DFT results

## (11-20) rhombohedral rubidium scandium sulfide RbScS₂ surface (No. 166), 7.6 Å film
HISS results
E_vac − E_VBM: 5.4 eV